Simulation summary

Formula & Space group & System & Method & Remark & Result \\
\hline
Co-Ni-Al compound Co$_{5}$NiAl$_{6}$ & P2/m & - & r2SCAN meta-GGA & - & near-Fermi-level density of states (DOS, window half-width ≈ 0.4 eV) 0.507 states/eV per atom \\
NdTlSe2 & R-3m & - & MS0 & not the ground state; doubtful: the cell isn't fully relaxed & net magnetic moment μ 0.8 μ_B/atom \\
HfTi3Mn2 & P4/mmm & - & HSE06 hybrid DFT & - & near-Fermi-level density of states (DOS, window half-width ≈ 0.2 eV) 0.658 states/eV per atom \\
Y2ScAlN4 & C2/m & - & HSE06 hybrid DFT & - & calculated widest gap in the density of states around E$_{F}$ 1.281 eV; calculated HOMO-LUMO energy gap ΔE$_{HL}$ 1.281 eV \\
GeSc$_{3}$Te$_{2}$ & Fddd & (0 0 1) facet, 12.0 Å slab & HSE06 hybrid DFT & - & calculated VBM–CBM gap 0.0 eV \\
Y5RuCu4 & P4/mmm & (110) surface, 9.6 Å film & HSE06 hybrid DFT & - & calculated VBM–CBM gap 0.0 eV \\
In5NAs3Sb & R3m & Si substituting for Sb, 1 in 4 & PET-MAD-S 1.6 (machine-learned potential) & - & substitution energy 0.8 eV \\
MnP$_{2}$Rb$_{2}$S$_{6}$ & P2$_{1}$/c & (0 1 0) facet, 18.3 Å slab & HSE06 hybrid DFT & - & mean NN distance 2.322 Å; geometric slab thickness excluding atomic radii 16.68 Å; smallest interatomic separation 2.010 Å \\